First-principles data

Formula	System	Functional	Shortest bond from adsorbate C to surface Cu [Å]
RuCpEt(CO)2 adsorbed on bare Cu(111)	coverage 1.14 per nm², intact	rev-vdW-DF2	2.04